| Compound | Space group | System | Functional | Seebeck coefficient at 300 K and an electron concentration of 10¹⁹ cm⁻³ (scattering rate proportional to the DOS) [μV/K] | Seebeck coefficient at 300 K and a hole concentration of 10¹⁹ cm⁻³ (scattering rate proportional to the DOS) [μV/K] |
|---|---|---|---|---|---|
| Au1 I4 K5 | I4/mmm, #139 | temperature: 300, bands: hse06, doping: 19 | Boltzmann transport with scattering in proportion to the density of states (r2SCAN's bands fitted to HSE06's, with spin-orbit coupling) | -322 | 459 |
| Al2 Ge1 Mg1 N4 | Pmn2$_{1}$, #31 | temperature: 300, bands: hse06, doping: 19 | Boltzmann transport with scattering in proportion to the density of states (r2SCAN's bands fitted to HSE06's, with spin-orbit coupling) | -114 | 290 |